- Sn3S (space group R-3c): PBEsol computed VBM–CBM gap 0.00 eV
- YMg5 (space group Cmmm, No. 65): revTPSS computed VBM–CBM gap 0.00 eV
- CsLiPdF6 (space group P312): HSE06 computed VBM–CBM gap 4.69 eV
- AlPt2Mg (space group P4/mmm, No. 123): HSE06 computed VBM–CBM gap 0.00 eV
- Ti2VS3Se3 (space group P3m1, No. 156): rVV10 computed VBM–CBM gap 0.00 eV
- vanadium aluminum carbide MAX phase (space group P63/mmc, No. 194), uniaxial [11-20] strain of -2%: PBEsol+DMFT computed VBM–CBM gap 0.00 eV; vs measured: unstrained V2AlC (MAX phase, P63/mmc): band gap 0 eV (a metal, no gap)
- Pb4SSeTe2 (space group P3m1, No. 156): HSE06 computed VBM–CBM gap 1.39 eV
- CsGeSbI6 (space group P312, No. 149), in the unit cell of TlGeSbI6: HSE06 computed VBM–CBM gap 2.78 eV
- BaCaW2O8 (space group I-4m2), on the lattice of BaSrW2O8: r2SCAN computed VBM–CBM gap 4.97 eV
- CdGeP2 (cadmium germanium phosphide) (space group I-42d, No. 122), in the unit cell of CdGeAs2: HSE06 computed VBM–CBM gap 0.86 eV; vs measured: unstrained CdGeP2 (I-42d): band gap 1.8 eV
- zircon-type gadolinium arsenate, under +1.12% shear between [110] and [001]: PBE0 computed VBM–CBM gap 6.82 eV
- RhMo2Ti2 (space group I4/mmm, No. 139): WC computed VBM–CBM gap 0.00 eV
- ZnCu2GeTe4 (space group I-4, No. 82), uniaxial [100] strain of -1%: HISS+SOC computed VBM–CBM gap 0.77 eV
- VNbMgO2F8 (space group Cm, No. 8), uniaxial [100] strain of +1.2%: rVV10 computed VBM–CBM gap 2.60 eV
- CoAuO2 (space group R-3m, No. 166): HSE06 computed VBM–CBM gap 1.39 eV
- HfCuGe (space group P63/mmc): WC computed VBM–CBM gap 0.00 eV